Simulation summary

LAK on r2SCAN geometries predicts that an O atom (bonded to 2 In, 1 Ga and 1 Zn; 3.09 Å from the defect) at an O vacancy holding one H (charge -1; as H on metal; the missing O was bonded to 2 In and 1 Ga; nearest metals In at 1.6 Å, In at 2.0 Å, In at 2.9 Å, In at 3.5 Å and Ga at 3.5 Å) in low-density non-crystalline InGaZnO4 (mass density 5.24 g/cm³) (remark: such values missed their lab check; a learned potential made the glass; metals trap two of the electrons, and in HSE06 such forms are almost never as stable as charge +1) has a quadrupole coupling C_Q of ¹⁷O of 1.75 MHz.